Simulation summary

a (010)-oriented CuGa2AsSe2 surface (Cmc2_1) (6.8 Å thin film) was studied in PBEsol+D3 (remark: doubtful: it includes the strain energy of another functional's geometry), where its surface energy γ equals 0.50 J/m².
Lu2Hf4C3N3 (P2/m) was studied in rMS-RPBEl (remark: doubtful: it includes the strain energy of another functional's geometry), where its formation energy equals -1.30 eV atom⁻¹.
A neutral missing P atom in B4N3P (Amm2) (supercell size: 64 atoms, reference: pure elements) was studied in MACE-MPA-0 (machine-learned potential), where its defect formation energy equals -0.01 eV.
Within r2SCAN+D3(BJ), the (100) surface of HfSi2C3 (Imm2) (6.4 Å film) is found to have an ionisation energy of 4.51 eV.